Calculations on Mo2O2Br3Cl5 (P1) with rev-vdW-DF2 yield a volume of 24.1 Å³ per atom.

Calculations on the Hᵢ× defect in Engel's salt (KMgH₉C₂O₁₀) (46-site supercell) with DFT-PBEsol yield a maximum displacement of a host atom from its unrelaxed position of 0.281 Å.